DFT results

compound	case	method	remark	result
CoSi2 (fluorite, C1), Σ11 (113)[1-10] symmetric tilt GB, Mo on Si site	Γ = 1/0.94 atoms/nm²	RPBE	not checked against measurements; the fracture surfaces are metastable	Rice-Wang ΔW_sep per solute, most favorable free-surface site on either side of the fracture (< 0 embrittling) -0.53 eV
neutral S atom interacting with a neutral W atom in vacuum	lowest electronic state found, positive when W carries the partial positive charge	scalar-relativistic r2SCAN	-	permanent dipole moment (PDM) at R = 0.25 Å -0.70 D; permanent dipole moment (PDM) at R = 0.3 Å -2.31 D; permanent dipole moment (PDM) at R = 0.35 Å -1.82 D; permanent dipole moment (PDM) at R = 0.4 Å -3.87 D; permanent dipole moment (PDM) at R = 0.45 Å -3.01 D; permanent dipole moment (PDM) at R = 0.5 Å -2.77 D
oxygen vacancy near the interface of (0001)-oriented Al0.25Ga0.75N with Al2O3	0.8 Å into the amorphous Al2O3 from interface 1, the Ga face, (0001), of Al0.25Ga0.75N against Al2O3, total charge 0, reaction: the O vacancy + H2 → 2 H on its cations	HISS	one path at one site in one model; an end point may not be fully relaxed; the path dips below its end; the products have a lower arrangement; not checked against measurements	E_FS relative to neutral site + H2(g) 0.46 eV
silicon (100)-(2×1) surface passivated with one OH and one H per dimer, OH groups in a line on one side of the dimer row	reaction O-H* + GaMe3 → O-GaMe2* + CH4 (first ligand exchange), surface cell area 1.18 nm²	transition-state theory on ωB97M-V//r2SCAN+rVV10	r2SCAN+rVV10 missed its lab check on barriers	log10(rate/s⁻¹) per free site from the gas at 1 Torr, 100 °C -1.5; log10(rate/s⁻¹) per free site from the gas at 1 Torr, 200 °C -1.2; log10(rate/s⁻¹) per free site from the gas at 1 Torr, 300 °C -0.9; log10(rate/s⁻¹) per free site from the gas at 1 Torr, 400 °C -0.7; log10 of the surface reaction rate constant in s⁻¹, starting from the adsorbed state, at 100 °C -0.3; log10 of the surface reaction rate constant in s⁻¹, starting from the adsorbed state, at 200 °C 2.5
silanol-terminated SiO2(101) in the α-cristobalite structure, α_OH = 4.9 OH/nm² (single silanols only)	reaction O-HfI3* + H2S → O-HfI2(SH)* + HI (co-reactant's ligand exchange; following O-H* + HfI4 → O-HfI3* + HI; the grafted Hf is bonded to one O and one OH of the surface), surface cell area 1.63 nm²	transition-state theory on r2SCAN+rVV10	this method missed its lab check on barriers; the products lie above the transition state	log10(rate/s⁻¹) per free site from the gas at 1 Torr, 100 °C -3.7; log10(rate/s⁻¹) per free site from the gas at 1 Torr, 200 °C -2.6; log10(rate/s⁻¹) per free site from the gas at 1 Torr, 300 °C -2.0; log10(rate/s⁻¹) per free site from the gas at 1 Torr, 400 °C -1.5; log10 of the surface reaction rate constant in s⁻¹, starting from the adsorbed state, at 100 °C 0.0; log10 of the surface reaction rate constant in s⁻¹, starting from the adsorbed state, at 200 °C 2.4
the reaction CH2CHCH* → CHCHCH* + H* on Si-terminated C54-TiSi2(111)	-	harmonic transition-state theory on rev-vdW-DF2	this method missed its lab check on barriers; the surface itself rearranges	200 °C forward rate constant, log10(k/s⁻¹) 6.5; 300 °C forward rate constant, log10(k/s⁻¹) 7.6; 400 °C forward rate constant, log10(k/s⁻¹) 8.4; base-10 logarithm of the per-site reverse rate constant in s⁻¹ at 300 °C and unit coverages 6.5
a-Al2O3 slab with 7.2 surface OH per nm²	HfCl4 adsorbed, surface cell area 1.11 nm², p = 10 Pa	transition-state theory on HSE06-D3(BJ)//r2SCAN+rVV10	not checked against measurements; includes a surface proton's move; one patch of a glass that a learned potential made; the slab has a lower form	common logarithm of the fraction of sites occupied by the intact molecule at equilibrium at 250 °C, disregarding reactions 0.0
clean (111) facet of Cu	reaction thiophene → C4H4S* (with its ring open), 0.88 nm² surface unit cell	r2SCAN+rVV10	not checked against measurements	reaction energy from the separated reactants to the adsorbed products -0.92 eV